Formula & System & Functional & Remark & Result \\
\hline
the reaction CH3N(CH3)CHC(CH2)O* → CH3N(CH2)CHC(CH2)O* + H* on Cu(111) & - & r2SCAN+rVV10//rev-vdW-DF2 & not checked against measurements & ΔE$_{rxn}$ (species adsorbed separately) 0.31 eV \\
N(CH$_{3}$)$_{3}$_ad → CH$_{3}$N(CH$_{2}$)CH$_{3}$_ad + H_ad on Al-terminated γ-TiAl (110) & - & r2SCAN+rVV10//rev-vdW-DF2 & not checked against measurements; the slab's lower magnetic state isn't used & ΔE$_{rxn}$ (species adsorbed separately) 0.04 eV \\
elementary step CH$_{3}$CH$_{2}$OH* + F* → CH$_{3}$CH$_{2}$O* + HF* on Ir(111) & - & rev-vdW-DF2 & not checked against measurements & ΔE$_{rxn}$ (species adsorbed separately) 0.18 eV \\
amorphous HfO$_{2}$ with 6.7 OH per 100 Å² of surface & reaction O-H* + HfI4 → O-HfI3* + HI at a full inhibitor layer of aniline (bound by aniline + OH* → C6H6N* + H2O; 4.2 per nm²), 1.19 nm² surface unit cell & ωB97M-V//r2SCAN+rVV10 & not checked against measurements; one patch of a glass that a learned potential made; other bonds change too & energy of the adsorbed products relative to the separated reactants 0.71 eV; reaction energy from the separated reactants to the separated products -0.58 eV \\
elementary step cyclo[C(CC)CCHCCHCH]* → cyclo[C(CC)CCCCHCH]* + H* on the Ru(10-11) surface & - & RPBE//rev-vdW-DF2 & not checked against measurements & ΔE$_{rxn}$ (species adsorbed separately) 0.33 eV \\
the reaction Ir(PF3)* → Ir* + PF3* on Al/Ir-terminated IrAl(110) & - & RPBE//rev-vdW-DF2 & this method puts whole depositions too far uphill & ΔE$_{rxn}$ (species adsorbed separately) 0.13 eV \\
elementary step CCHCHCHCCH$_{2}$CH$_{2}$CO* + O* → CCHCHCHCCHCH$_{2}$CO* + OH* on Rh(211) & - & r2SCAN+rVV10//rev-vdW-DF2 & not checked against measurements; the slab's lower magnetic state isn't used & ΔE$_{rxn}$ (species adsorbed separately) -0.64 eV \\
amorphous SiO$_{2}$ with 4.1 OH per 100 Å² of surface & reaction [C2H3O2]* + AlMe2(OiPr) → Me* + [C2H3O2]AlMe(OiPr) (AlMe2(OiPr) = isopropoxodimethylaluminium) at a full inhibitor layer of acetic acid (bound by AcOH + OH* → C2H3O2* + H2O; 3.4 per nm²), 1.45 nm² surface unit cell & optB88-vdW//r2SCAN+rVV10 & not checked against measurements; one patch of a glass that a learned potential made; the slab has a lower form & energy of the adsorbed products relative to the separated reactants -2.10 eV; reaction energy from the separated reactants to the separated products -0.96 eV \\
bond-breaking step that turns adsorbed Al(C$_{2}$H$_{5}$)F$_{2}$ into adsorbed Al(C$_{2}$H$_{5}$)F plus fluorine adatom on Al/Ni-terminated NiAl(110) & - & r2SCAN+rVV10//rev-vdW-DF2 & this method puts whole depositions too far uphill & ΔE$_{rxn}$ (species adsorbed separately) 0.80 eV \\
elementary step H$_{2}$O* + I* → HI* + OH* on Mo(321) & - & RPBE//rev-vdW-DF2 & not checked against measurements & ΔE$_{rxn}$ (species adsorbed separately) 0.79 eV \\
the reaction CH2NH2* → CH2* + NH2* on Si-terminated C49-TiSi2(021) (axes a < c < b) & - & optB88-vdW//rev-vdW-DF2 & not checked against measurements & ΔE$_{rxn}$ (species adsorbed separately) -0.82 eV \\
the reaction AlClI* → AlCl* + I* on Al-terminated Al3Ta(110) & - & r2SCAN+rVV10//rev-vdW-DF2 & this method puts whole depositions too far uphill & ΔE$_{rxn}$ (species adsorbed separately) 0.51 eV \\
formation of cyclo[C(CH$_{2}$CH$_{3}$)(SiCl$_{2}$)CHCHCHCH]* and Cl* from cyclo[C(CH$_{2}$CH$_{3}$)(SiCl$_{3}$)CHCHCHCH]* on the NiSi(111) facet with Ni/Si termination & - & optB88-vdW//rev-vdW-DF2 & not checked against measurements & ΔE$_{rxn}$ (species adsorbed separately) -1.28 eV \\
N(CH$_{3}$)$_{2}$* + N$_{2}$H$_{4}$* → HN(CH$_{3}$)$_{2}$* + NH$_{2}$NH* on TiN(100) (N/Ti termination) & - & r2SCAN+rVV10//rev-vdW-DF2 & not checked against measurements & ΔE$_{rxn}$ (species adsorbed separately) -0.29 eV \\
the reaction SiI* → I* + Si* on Si-terminated NbSi2(10-12) & - & optB88-vdW//rev-vdW-DF2 & not checked against measurements; a pose with a barely broken bond is lower & ΔE$_{rxn}$ (species adsorbed separately) -0.29 eV \\
the reaction CH3CH2C* → CH3CHC* + H* on Ni-terminated δ-Ni2Si(100) (axes b < a < c) & - & rev-vdW-DF2 & not checked against measurements & ΔE$_{rxn}$ (species adsorbed separately) -0.02 eV \\
reaction SiCl$_{2}$F$_{2}$* → SiClF$_{2}$* + Cl* on Ru/Si-terminated CsCl-type RuSi(110) & - & rev-vdW-DF2 & not checked against measurements & ΔE$_{rxn}$ (species adsorbed separately) -0.97 eV \\
a-Al$_{2}$O$_{3}$ surface terminated by OH (7.2 nm⁻²), with Ru(dmbd)(CO)$_{2}$ chemisorbed through loss of CO from Ru(dmbd)(CO)$_{3}$ & reaction Ru(dmbd)(CO)2* + H2 → RuH(CO)2(dmbd·H)*, 1.11 nm² surface unit cell & ωB97M-V//r2SCAN+rVV10 & not checked against measurements; one patch of a glass that a learned potential made; the slab has a lower form & energy of the adsorbed products relative to the separated reactants 0.00 eV \\
low-k organosilicate glass (SiCOH) with a 2:3 CH3:Si ratio (Si$_{27}$C$_{18}$O$_{45}$H$_{54}$ supercell) & reaction Si-CH3 + HF → Si-F + CH4 of one molecule with one Si-CH3 bond, minimum over the sampled bonds of this type & r2SCAN+rVV10 & this method missed its lab check on reaction energies; the glass is a bond-switching model & ΔE$_{r}$ (free gas + empty glass → reacted glass + free gaseous byproduct, < 0 if favorable) -1.73 eV \\
Al(CH$_{3}$)$_{2}$* + ScI$_{3}$* → Al(CH$_{3}$)$_{2}$I* + ScI$_{2}$* on Al$_{3}$Sc(111) (Al/Sc termination) & - & RPBE//rev-vdW-DF2 & this method puts whole depositions too far uphill & ΔE$_{rxn}$ (species adsorbed separately) 0.87 eV \\
borophosphosilicate glass with three B and two P to 14 Si (modelled as Si28B6P4O75) & reaction B-O + HF → B-F + H-O of one molecule with one B-O bond, mean over 3 typical bonds & PBE0-D3(BJ) on r2SCAN+rVV10 geometries & the same calculation in r2SCAN+rVV10 missed its lab check on reaction energies; the glass is a bond-switching model; at some sites the attacked bond doesn't fully break & energy of reaction from the separated gas molecule and glass, negative when energetically favored -0.21 eV \\
reaction CoCp(CO)2* → Co(CO)2* + (Cp)* on Si-terminated CoSi2(111) & - & RPBE//rev-vdW-DF2 & this method puts whole depositions too far uphill & ΔE$_{rxn}$ (species adsorbed separately) -0.79 eV \\
the reaction CHNH2* → CNH2* + H* on W(110) & - & optB88-vdW//rev-vdW-DF2 & not checked against measurements & ΔE$_{rxn}$ (species adsorbed separately) -0.57 eV \\
reaction Ti(N(CH3)2)2* → Ti(N(CH3)2)* + N(CH3)2* on Al-terminated Al3Ti(110) & - & r2SCAN+rVV10//rev-vdW-DF2 & this method puts whole depositions too far uphill; may include the slab's own magnetism; the program warned about an electronic state & ΔE$_{rxn}$ (species adsorbed separately) 0.58 eV \\
amorphous SiOₓ with x = 1.75 (modelled as Si40O70) & reaction Si-Si + HF → Si-F + H-Si of one molecule with one Si-Si bond, at one 2.37 Å bond picked for a low transition state, with the attacked Si bonded to 3 O and 1 Si, and the leaving Si to 3 O and 1 Si at angles of 107°, 110° and 112° to the bond & PBE0-D3(BJ) on r2SCAN+rVV10 geometries & the same calculation in r2SCAN+rVV10 missed its lab check on reaction energies; the glass is a bond-switching model & energy of reaction from the separated gas molecule and glass, negative when energetically favored -1.40 eV \\